DFT results

Q: What does DFT-r2SCAN give for NaMgBi (P6_3mc)?
A: The magnetic moment is 0.0 Bohr magnetons per atom.

Task: estimate the DFT-r2SCAN result for Hf3S4 (Pm-3m).
Answer: magnetic moment 0.0 Bohr magnetons per atom

Task: estimate the DFT-r2SCAN result for half-Heusler LiMgP (F-43m).
Answer: magnetic moment 0.0 Bohr magnetons per atom

Task: estimate the r2SCAN+rVV10 result for AuOBr (P2_1/c).
Answer: magnetic moment 0.0 Bohr magnetons per atom

Task: estimate the DFT-r2SCAN result for ZrIrBe (Pnma).
Answer: magnetic moment 0.0 Bohr magnetons per atom

Q: What does DFT-r2SCAN give for LiIrSn (Cmcm)?
A: The magnetic moment is 0.0 Bohr magnetons per atom.

Task: estimate the DFT-PBEsol result for Sc3Be4Si2B2 (I4/mmm).
Answer: magnetic moment 0.0 Bohr magnetons per atom

Task: estimate the r2SCAN+rVV10 result for Hg2Sb2HBr (R3m).
Answer: magnetic moment 0.0 Bohr magnetons per atom

Task: estimate the DFT-r2SCAN result for Sc2MoC2N (P-3m1).
Answer: magnetic moment 0.0 Bohr magnetons per atom

Q: What does DFT-r2SCAN give for CaMgPb4H2 (P4mm)?
A: The magnetic moment is 0.0 Bohr magnetons per atom.

Task: estimate the r2SCAN+rVV10 result for Lu2Ir2Al (Immm).
Answer: magnetic moment 0.0 Bohr magnetons per atom

Task: estimate the DFT-r2SCAN result for BaHgSn (P6_3/mmc).
Answer: magnetic moment 0.0 Bohr magnetons per atom